We ran r²SCAN on ZrNbMo2Cr4C4 in I4mm, no. 107 and found that its v_t (polycrystal) is 4.519 km/s and its Debye temperature (elastic) is 662.3 K.

When Al4PAs2Sb in I-42m is calculated with GGA-PBEsol, the v_t (polycrystal) is 3.234 km/s and the Debye temperature (elastic) is 373.5 K.

When Ba4N4ClF in C2 is calculated with PET-MAD-S 1.6 (machine-learned potential), the v_t (polycrystal) is 2.091 km/s and the Debye temperature (elastic) is 244.5 K.

When HfZr3Fe4Cu2 in P1, no. 1 is calculated with PET-OMat-S (machine-learned potential), the v_t (polycrystal) is 2.193 km/s and the Debye temperature (elastic) is 294.6 K.

We ran GGA-PBEsol on Ca2GeS4 in Fddd, no. 70 and found that its v_t (polycrystal) is 2.637 km/s and its Debye temperature (elastic) is 303.8 K.

We ran r²SCAN on Li4Ba2SrCaBi4 in C2/m and found that its v_t (polycrystal) is 2.031 km/s and its Debye temperature (elastic) is 213.7 K.

We ran SevenNet-0 (machine-learned potential) on VSn2PtS7Te in Cm, no. 8 and found that its v_t (polycrystal) is 1.659 km/s and its Debye temperature (elastic) is 193.0 K.

We ran r²SCAN on VCo8 in I4/mmm, no. 139 (remark: doubtful) and found that its v_t (polycrystal) is 3.532 km/s and its Debye temperature (elastic) is 525.2 K.

When CuTaNbSb3 in I212121, no. 24 is calculated with PET-OMAD-S (machine-learned potential), the v_t (polycrystal) is 2.674 km/s and the Debye temperature (elastic) is 330.4 K.

We ran MACE-MPA-0+D3(BJ) (machine-learned potential) on BiSbGeO5 in Cm, no. 8 and found that its v_t (polycrystal) is 2.348 km/s and its Debye temperature (elastic) is 317.4 K.

We ran PET-MAD-S 1.6 (machine-learned potential) on Ba2Sr3SnS6 in C2, no. 5 and found that its v_t (polycrystal) is 2.609 km/s and its Debye temperature (elastic) is 280.3 K.

We ran MACE-MPA-0 (machine-learned potential) on Cu4MnNiGe2S8 in Amm2 and found that its v_t (polycrystal) is 2.498 km/s and its Debye temperature (elastic) is 314.9 K.

We ran SevenNet-0 (machine-learned potential) on YScAlInN4 in Cm, no. 8 and found that its v_t (polycrystal) is 3.962 km/s and its Debye temperature (elastic) is 574.7 K.

We ran r²SCAN on Zr3TiNi4Ge4 in P-43m and found that its v_t (polycrystal) is 3.512 km/s and its Debye temperature (elastic) is 458.3 K.

We ran PET-MAD-S 1.6 (machine-learned potential) on Mg2CdHg5S8 in I-42m, no. 121 and found that its v_t (polycrystal) is 1.572 km/s and its Debye temperature (elastic) is 180.4 K.

We ran GGA-PBEsol on SnSi3O8 in Immm, no. 71 and found that its v_t (polycrystal) is 5.400 km/s and its Debye temperature (elastic) is 860.6 K.

When Mg6Se2STe3 in P31m, no. 157 is calculated with GGA-PBEsol, the v_t (polycrystal) is 1.945 km/s and the Debye temperature (elastic) is 212.5 K.

When Eu2Ir3Pt in R-3m, no. 166 is calculated with MACE-MPA-0 (machine-learned potential), the v_t (polycrystal) is 1.957 km/s and the Debye temperature (elastic) is 245.4 K.

When BaSr2Cu3As3 in R32 is calculated with r²SCAN, the v_t (polycrystal) is 2.642 km/s and the Debye temperature (elastic) is 304.8 K.

We ran GGA-PBEsol on FeIr4Zn in P4/mmm, no. 123 (remark: not the ground state) and found that its v_t (polycrystal) is 2.772 km/s and its Debye temperature (elastic) is 386.3 K.

We ran MACE-MPA-0 (machine-learned potential) on HfTi2Co2Li3 in Ama2, no. 40 and found that its v_t (polycrystal) is 1.819 km/s and its Debye temperature (elastic) is 244.1 K.

When SnGe2Se2Te in Cmc21, no. 36 is calculated with GGA-PBEsol, the v_t (polycrystal) is 1.857 km/s and the Debye temperature (elastic) is 206.2 K.

We ran EAM (force field) on Ti2Ni5Pd in I4/mmm, no. 139 and found that its v_t (polycrystal) is 2.311 km/s and its Debye temperature (elastic) is 328.4 K.

We ran GGA-PBEsol on TaTiCo4Al10 in C2/m, no. 12 and found that its v_t (polycrystal) is 3.438 km/s and its Debye temperature (elastic) is 476.5 K.